Calculated properties

Crystal	Space group	System	Theory	Remark	Result
Y2Ni6B(111) surface	Fm-3m	thickness t = 13.4 Å	WC	doubtful: the average over energy may be far from the value at the Fermi level itself, and can even change the other way	density of electronic states g(E) within roughly 0.2 eV on either side of the Fermi level 0.522 states/eV per atom
Au2Ag3	Fdd2	-	HSE06	-	calculated band gap Eg 0.0 eV
CaB2C2	I4/mcm	(100) surface, 5.3 Å film	PBEsol	-	surface energy 2.6 J m⁻²
Sc4LiAg3Se8	I-4	-	r²SCAN	doubtful	conduction-band effective mass 0.83 mₑ
ZrAuGa	Pnma	Pb_Ga, 1 out of 8	HSE06	-	calculated HOMO-LUMO gap 0.000 eV
Ca4Ag2InGa(11-20) surface	R-3m	thickness t = 10.4 Å	HSE06	doubtful: it includes the strain energy of another functional's geometry	surface energy 0.6 J m⁻²
trirutile MgBi2O6(001) surface	-	thickness t = 9.8 Å	r²SCAN	-	EA 6.4 eV
Sc2Cu2Zn3(100) surface	C2/m	thickness t = 4.2 Å	r²SCAN+D3(BJ)	-	vacuum work function 3.4 eV